Q: What does LDA give for In incorporated on the Sn sublattice (In(Sn)) (3-fold site) in Sn2Si3C2Ge3 (#8) (1 of 6 replaced)?
A: The energy of substitution is -0.28 eV.

Q: What does LDA give for Te incorporated on the P sublattice (Te(P)) in wurtzite BP (1 of 18 replaced) (remark: doubtful: it includes the strain energy of another functional's geometry)?
A: The energy of substitution is 3.87 eV.

Q: What does MACE-MPA-0 (machine-learned potential) give for Si incorporated on the Ge sublattice (Si(Ge)) in Pd4Al3Ge (#146) (1 of 4 replaced)?
A: The energy of substitution is -0.32 eV.

Q: What does PBE give for Zn incorporated on the In sublattice (Zn(In)) in InPbTe2 (#166) (1 of 7 replaced)?
A: The energy of substitution is 0.28 eV.

Q: What does SevenNet-0 (machine-learned potential) give for Pb substituting for Bi in a sheet of BiSbSeTe2 (1 in 4)?
A: The energy of substitution is -0.05 eV.

Task: estimate the PBEsol result for Ge substituting for In in InN (F-43m) (1 in 16) (remark: doubtful).
Answer: energy of substitution -0.55 eV

Q: What does r2SCAN+D3(BJ)-ATM give for Te incorporated on the P sublattice (Te(P)) in GaAl2PAs2 (#8) (1 of 6 replaced) (remark: doubtful)?
A: The energy of substitution is 1.66 eV.

Q: What does PBEsol give for Au incorporated on the Zn sublattice (Au(Zn)) (next to 1 S and 3 Te) in Mg2Zn4S3Te3 (#8) (1 of 12 replaced)?
A: The energy of substitution is 1.49 eV.